1. AlN(101̄0) with 1 ML OH atop surface Al and 1 ML H atop surface N (one per site), band of the antisymmetric Al-N stretch of NH bonded to three Al (mixed with the skeletal bend at NH bonded to three Al; skeletal bend at Al bonded to three N and O; 9 modes per cell), 0.9 nm² per periodic cell: PBEsol (remark: not checked against measurements) IIR per cell (E ⊥ surface) 4.3 km/mol